First-principles data

With PBE+U, we obtain for NaTlV2O6 (C2/c) an E_f of -2.21 eV per atom.